With HSE06-D3(BJ)//r²SCAN+rVV10, we obtain for the etch step (*Si)SiF3 + HF(g) → *SiH + SiF4(g) (HF breaking the last Si-Si back bond; once the site has reacted with 2 HF) on Si0.5Ge0.5(100)-(2×1):H (one H per dimer atom) (Si site with initial bond lengths Si–F 1.58, 1.59, 1.59 Å and Si–Si 2.33 Å, 2.33 Å bond cleaved, 1.22 nm² cell) (remark: its k-points omit Γ, so the gap may be too wide; one random arrangement of the alloy) a calculated gap of the thin slab with its surface states (before the step) of 2.20 eV, a highest occupied level of the slab (before the step, relative to vacuum) of -5.57 eV, a lowest unoccupied level of the slab (before the step, relative to vacuum) of -3.37 eV and a calculated gap of the thin slab with its surface states (at the transition state) of 2.19 eV.
Calculations on the reaction O-InMe2* + O → O-InMe(CH2)* + OH (hydrogen abstraction by a radical; following O-H* + InMe3 → O-InMe2* + CH4; the grafted In is bonded to one O and one OH of the surface) on (101) face of α-cristobalite (SiO2) bearing 4.9 single silanols (≡Si–OH) per square nanometre (A_cell = 1.63 nm²) with HSE06-D3(BJ)//r²SCAN+rVV10 yield a calculated gap of the thin slab with its surface states (before the step) of 5.89 eV, a highest occupied level of the slab (before the step, relative to vacuum) of -7.14 eV, a lowest unoccupied level of the slab (before the step, relative to vacuum) of -1.25 eV, a calculated gap of the thin slab with its surface states (at the transition state) of 2.79 eV, a calculated gap of the thin slab with its surface states (after the step, with any gaseous product gone) of 3.78 eV and a highest occupied level of the slab (after the step, with any gaseous product gone, relative to vacuum) of -7.01 eV.
Calculations on the etch step CHF3(g) → CHF2 (on 1 N) + F (on 1 Si), with the surface's N-Si parted (CHF3 breaking its C-F bond) on clean β-Si3N4(10-10) surface (A_cell = 1.32 nm²) with HSE06-D3(BJ)//r²SCAN+rVV10 yield a calculated gap of the thin slab with its surface states (before the step) of 2.73 eV, a highest occupied level of the slab (before the step, relative to vacuum) of -5.69 eV, a lowest unoccupied level of the slab (before the step, relative to vacuum) of -2.96 eV and a calculated gap of the thin slab with its surface states (with the products adsorbed) of 2.97 eV.
Calculations on the etch step (*Si)Si(OH)3 + H2O(g) → *SiH + Si(OH)4(g) (H2O breaking the last Si-Si back bond; once the site has reacted with 2 H2O) on H-terminated Si(111) (one H per surface Si atom) (A_cell = 1.15 nm²) with HSE06-D3(BJ)//r²SCAN+rVV10 (remark: its k-points omit Γ, so the gap may be too wide) yield a calculated gap of the thin slab with its surface states (before the step) of 1.93 eV, a highest occupied level of the slab (before the step, relative to vacuum) of -5.13 eV and a lowest unoccupied level of the slab (before the step, relative to vacuum) of -3.20 eV.